First-principles data

Within AMSET without the carriers' screening of phonons (r²SCAN's bands fitted to HSE06's, with spin-orbit coupling), Hg2Zn2Te3S in #5 is found to have a Seebeck coefficient calculated with AMSET at 900 K and an electron concentration of 10¹⁹ cm⁻³ of -157 μV K⁻¹, an electron POP scattering rate at 900 K (undoped crystal) of 102.8 per ps and a relative contribution of polar optical phonons to electron scattering in the pure crystal at 900 K of 96 %. ZrSnO4 in #13 (temperature: 900, bands: hse06, carriers: electrons, doping: 19) was studied in AMSET without the carriers' screening of phonons (r²SCAN's bands fitted to HSE06's, with spin-orbit coupling), where its Seebeck coefficient calculated with AMSET at 900 K and an electron concentration of 10¹⁹ cm⁻³ equals -479 μV K⁻¹, its maximum n-type power factor at 900 K (AMSET) equals 6.2 μW/(cm K²), its (S²σ)_max along the best-performing axis (n-type, T = 900 K, AMSET) equals 9.6 μW/(cm K²), its ratio of the maximum n-type power factor along the best axis to the worst-axis power factor at the same carrier concentration (AMSET, 900 K) equals 3.5 and its peak n-type ZT at 900 K with an assumed lattice thermal conductivity equals 0.39. TlPt2Se3 in #164 was studied in AMSET without the carriers' screening of phonons (r²SCAN's bands fitted to HSE06's, with spin-orbit coupling), where its Seebeck coefficient calculated with AMSET at 900 K and an electron concentration of 10¹⁹ cm⁻³ equals -328 μV K⁻¹, its electron POP scattering rate at 900 K (undoped crystal) equals 41.8 per ps, its relative contribution of polar optical phonons to electron scattering in the pure crystal at 900 K equals 83 % and its electrical conductivity at an electron concentration of 10¹⁹ cm⁻³ and 900 K (AMSET) equals 159 S/cm. CdAlBiTe in #160 was studied in AMSET without the carriers' screening of phonons (r²SCAN's bands fitted to HSE06's, with spin-orbit coupling), where its Seebeck coefficient calculated with AMSET at 900 K and an electron concentration of 10¹⁹ cm⁻³ equals -91 μV K⁻¹, its electron POP scattering rate at 900 K (undoped crystal) equals 22.9 per ps and its relative contribution of polar optical phonons to electron scattering in the pure crystal at 900 K equals 88 %.